At the Tersoff (force field) level, zinc-blende SiGe [F-43m] (+1.6% biaxial strain in the (110) plane) shows an energy relative to the unstrained cell of 6.276 meV/atom and a mean in-plane stress, positive in tension of 2.880 GPa.
At the EAM (force field) level, CoAgCu2 [C2/m] (+3% biaxial strain in the (001) plane, other dimensions held) shows an energy relative to the unstrained cell of 19.45 meV/atom and a mean in-plane stress, positive in tension of 7.389 GPa.
At the PBE+D3(BJ) level, HfZrSe4 [C2/m] (+1% biaxial strain in the (100) plane) shows an energy relative to the unstrained cell of 2.021 meV/atom and a mean in-plane stress, positive in tension of 1.309 GPa.
At the PET-OMAD-S (machine-learned potential) level, Sn3GeO8 [Cmmm] (+2% uniaxial strain along [010], other dimensions held) shows an energy relative to the unstrained cell of 5.384 meV/atom and a uniaxial stress, positive in tension of 7.277 GPa.
According to PET-OMAD-S (machine-learned potential), HfTi3O8 [P2] (+2.25% biaxial strain in the (001) plane, other dimensions held) has an energy relative to the unstrained cell of 14.49 meV/atom and a mean in-plane stress, positive in tension of 9.221 GPa.
At the PBE level, a freestanding sheet of BiSbS3 (-1.5% uniaxial strain in its plane, at right angles to a shortest lattice vector) shows an energy relative to the unstrained cell of 1.378 meV/atom and a uniaxial stress, positive in tension of -1.058 N/m.
According to PET-OMAD-S (machine-learned potential), Cs3Rb2Br2I3 [I4/mmm] (+1.6% uniaxial strain along [001]) has an energy relative to the unstrained cell of 0.914 meV/atom and a uniaxial stress, positive in tension of 0.351 GPa.
At the PET-OMat-S (machine-learned potential) level, a freestanding sheet of TiSnS4 (-2% biaxial strain in its plane) shows an energy relative to the unstrained cell of 7.968 meV/atom and a mean in-plane stress, positive in tension of -1.793 N/m.
According to MACE-MPA-0 (machine-learned potential), VNb2TaO8 [P2/m] (+2% uniaxial strain along [100]) has an energy relative to the unstrained cell of 1.516 meV/atom and a uniaxial stress, positive in tension of 2.040 GPa.
At the PET-OMAD-S (machine-learned potential) level, Ga7AlP3As5 [Pm] (+2% biaxial strain in the (001) plane, other dimensions held) shows an energy relative to the unstrained cell of 8.986 meV/atom and a mean in-plane stress, positive in tension of 3.168 GPa.
According to PBE, PbAl2HfO6 [Imm2] (-3% biaxial strain in the (010) plane, other dimensions held) (remark: doubtful) has an energy relative to the unstrained cell of 27.82 meV/atom.
According to MACE-MPA-0 (machine-learned potential), Hf3Ti2MoN6 [Pm] (-0.8% biaxial strain in the (010) plane) has an energy relative to the unstrained cell of 1.771 meV/atom and a mean in-plane stress, positive in tension of -3.335 GPa.
At the SevenNet-0 (machine-learned potential) level, MnSO4 [Cmcm] (+1.6% uniaxial strain along [010]) shows an energy relative to the unstrained cell of 0.569 meV/atom and a uniaxial stress, positive in tension of 0.960 GPa.
At the PBE level, a freestanding sheet of Hf2S2SeTe (+2.4% biaxial strain in its plane) shows an energy relative to the unstrained cell of 11.25 meV/atom and a mean in-plane stress, positive in tension of 1.835 N/m.
At the PBE level, Mg3SbBi [P3m1] (+1.6% biaxial strain in the (0001) plane) shows an energy relative to the unstrained cell of 3.906 meV/atom and a mean in-plane stress, positive in tension of 1.317 GPa.
According to CHGNet 0.3.0 (machine-learned potential), ZrTaNbN3 [C2/c] (-0.5% uniaxial strain along [001]) has an energy relative to the unstrained cell of 0.079 meV/atom and a uniaxial stress, positive in tension of -0.424 GPa.
At the GFN1-xTB (tight binding) level, SnGeSi6 [R3m] (+3.6% biaxial strain in the (0001) plane, other dimensions held) shows an energy relative to the unstrained cell of 32.15 meV/atom and a mean in-plane stress, positive in tension of 5.520 GPa.
According to MACE-MPA-0+D3(BJ) (machine-learned potential), Mg2ZnCl6 [C2/m] (-1% biaxial strain in the (001) plane) has an energy relative to the unstrained cell of 1.332 meV/atom and a mean in-plane stress, positive in tension of -0.999 GPa.
According to GFN1-xTB (tight binding), Ga3Al3NP5 [Cm] (+1% uniaxial strain along [010]) has an energy relative to the unstrained cell of 0.640 meV/atom and a uniaxial stress, positive in tension of 0.994 GPa.
At the r²SCAN level, RbCa4AsO3 [P-6m2] (-1.6% uniaxial strain along [0001]) shows an energy relative to the unstrained cell of 1.053 meV/atom and a uniaxial stress, positive in tension of -0.841 GPa.
At the MACE-MPA-0+D3(BJ) (machine-learned potential) level, In6Te2Se3S [Cm] (-4.5% biaxial strain in the (010) plane) shows an energy relative to the unstrained cell of 19.98 meV/atom and a mean in-plane stress, positive in tension of -2.332 GPa.
According to PET-MAD-S 1.6 (machine-learned potential), LuOs3B2 [P6/mmm] (-0.8% biaxial strain in the (10-10) plane) has an energy relative to the unstrained cell of 1.747 meV/atom and a mean in-plane stress, positive in tension of -2.620 GPa.
According to CHGNet 0.3.0+D3(BJ) (machine-learned potential), KLaSn2O6 [P4/mmm] (+2% uniaxial strain along [001]) has an energy relative to the unstrained cell of 3.189 meV/atom and a uniaxial stress, positive in tension of 3.711 GPa.
At the PBE level, α-Si3N4 (+2.4% uniaxial strain along [0001]) (remark: doubtful) shows an energy relative to the unstrained cell of 7.051 meV/atom.